Computed values

| Crystal | Space group | System | Method | Remark | Calculated VBM–CBM gap [eV] | experiment |
|---|---|---|---|---|---|---|
| Sn2Te5 | C2/m | - | evGW0@r2SCAN | - | 0.80 | - |
| Al5In2P3Sb4 | R3m | - | LDA | - | 0.00 | - |
| HgRb2F5 | P4/mmm | - | HSE06 | - | 0.00 | - |
| isokite (MgCaPO4F) | - | +2.25% shear strain between [100] and [010] | r²SCAN | - | 6.61 | - |
| CuV3 | Cmmm | - | LDA | - | 0.00 | - |
| ZnPb2SSe2 | P3m1 | - | M06-SX | - | 1.19 | - |
| Zn4BaSi3 | P4/mmm | - | mBEEF | - | 0.00 | - |
| CdHf5 | P4/mmm | -1% uniaxial strain along [100] | r2SCAN+SOC | - | 0.00 | - |
| Co7Mn | Fm-3m | - | HSE03 | - | 0.00 | - |
| AlSiP | P3m1 | -4.5% uniaxial strain along [0001] | HSE06 | - | 1.28 | - |
| Si7Ge | P-43m | - | r²SCAN | - | 0.59 | - |
| Ga3InSb2As2 | R3m | - | r2SCAN+SOC | - | 0.00 | - |
| Ni2Sc4InMg3 | Amm2 | - | HSE12s | - | 0.00 | - |
| TlFeB2O6 | R-3 | - | r²SCAN | not the ground state | 1.35 | - |
| Lu2PbI2 | R-3m | -2.25% biaxial strain in the (0001) plane, other dimensions held | LDA | - | 0.00 | - |
| AuSr2P | R3m | on the lattice of Ba2AuP | HSE06 | - | 1.29 | - |
| Cr2La2O3Se2 | I4/mmm | - | r2SCAN+SOC | not the ground state | 0.00 | - |
| Ba3OS2 | P-3m1 | - | HSE06 | - | 3.09 | - |
| Zr2Te3SeCl4 | Cm | - | r²SCAN | - | 0.53 | - |
| AlGa2P3 | C2221 | - | DD-RSH-CAM | - | 2.32 | - |
| 3R-WS2 | R3m | +4.5% shear strain between [1-100] and [11-20] | rev-vdW-DF2 | - | 0.97 | unstrained WS2 (3R, R3m): optical gap 2.07 eV |
| NiZnP | I4/mmm | on the lattice of MgNiP | LDA | - | 0.00 | - |
| Al3P2As | P3m1 | +1.5% uniaxial strain along [1-100], other dimensions held | r2SCANh | - | 2.16 | - |
| Zr3NiCu2Al3 | P-62m | - | MS2 | - | 0.00 | - |
| Ga4CN2O | I-42m | - | LDA | - | 1.61 | - |
| CuAcTeO6 | P312 | - | PBEsol0 | - | 3.20 | - |
| MoN2 | P-6m2 | +0.75% biaxial strain in the (0001) plane | TPSS | - | 0.85 | - |
| Au3Rb2KCs3Cl3 | Cm | - | LDA | - | 2.62 | - |
| Zn3HgMgTe5 | R3m | - | r2SCAN+D3(BJ) | - | 0.92 | - |
| CuIr2Sc3 | Cmmm | - | HSE06 | - | 0.00 | - |
| FeTi4 | I4/m | - | vdW-DF-cx | - | 0.00 | - |
| SnIn5Ni6 | R32 | - | r2SCAN+rVV10 | - | 0.00 | - |